First-principles data

CeCo3B2 [P6/mmm], (0001) surface, ending in half a plane of CeB2 over 3 Co
functional: DFT (r2SCAN)
atom-projected moment m of the Ce atoms closest to the surface: 1.07 μ_B